Compound, Symmetry, Method, E_form [eV/atom]
hexagonal LaPdSb, "P63/mmc, #194", r2SCAN+rVV10, -1.3
rhombohedral Cs4CdP2, "R-3m, #166", r2SCAN+rVV10, -0.5
monoclinic Rb2NaLaCl6, "P21/c, #14", r2SCAN+rVV10, -2.5
triclinic C9H13N3O, "P-1, #2", r2SCAN+rVV10, -0.2
triclinic CsMgCo2Br8, "P-1, #2", r2SCAN+U+rVV10, -1.0
monoclinic C8H12MgN2O8, "P21/c, #14", r2SCAN+rVV10, -0.8
Na2CuMnCl6, P1, r2SCAN+U, -1.5
tetragonal Ra2FeNpO6, "I4/mmm, #139", r2SCAN+U, -2.9
tetragonal Sr2MgPt3Zn4, "P-4m2, #115", r2SCAN, -0.6
orthorhombic Ni2RhCu5, "Pbam, #55", r2SCAN, 0.1
orthorhombic CsCdPuS3, "Cmcm, #63", r2SCAN+rVV10, -1.6
monoclinic Na2MgHf2S6, "C2/m, #12", r2SCAN, -1.7
trigonal SrYOsO6, "P-31c, #163", r2SCAN, -2.3
Sc3Ru4Si, P4/mmm, r2SCAN, -0.6
Ba2CaRe2N6, C2/m, r2SCAN, -0.9
tetragonal MnPd9Ag2, "P4/mmm, #123", r2SCAN, -0.1